First-principles data

α-cristobalite SiO2(101) with 4.9 Si-CH3 per nm², recoil ejection of CH3 from the surface, individual trajectory after a 4.817 eV surface-normal kick toward the vacuum on CH₃ as a whole, linked to the slab by 1 C–Si bond, its C located 0.70 Å below the uppermost atom, 1.63 nm² cell at 0 K
functional: r2SCAN molecular dynamics
outward z-displacement of CH₃ at time 6.97 fs: 0.520 Å
outward z-displacement of CH₃ at time 16.66 fs: 1.07 Å
outward z-displacement of CH₃ at time 28.66 fs: 1.52 Å
outward z-displacement of CH₃ at time 48.16 fs: 2.01 Å